Calculated properties

Crystal; Symmetry; Case; Theory; Density of states within about 0.4 eV of the Fermi level [states/eV per atom]
AlCu3Te4; I-42m; -; r2SCAN+SOC; 0.540
Pd9Hf2Mg; P4/mmm; neutral Pd monovacancy (V_Pd) (site 2 of 4), 24 atoms per supercell; DFT (PBEsol); 0.496
Sn4NbS8Se2; P-3m1; substitutional Br on the Se site (Br_Se), 1 in every 6 substituted; vdW-DF2; 0.262
La3Sr3Si4; C2; -; r2SCAN meta-GGA; 0.593
C54 TiSi2; -; substitutional vanadium on the Si site, 1 in every 24 substituted; DFT (PBEsol); 0.447
InPt3La2Si4; C222; substitutional As on the Si site (As_Si) (site 3 of 3), 1 in every 12 substituted; rev-vdW-DF2; 0.293
TiMo2NbC4; P-1; -; HLE17; 0.358
InRh7; Fm-3m; substitutional Cd on the In site (Cd_In), 1 in every 4 substituted; DFT (PBEsol); 1.094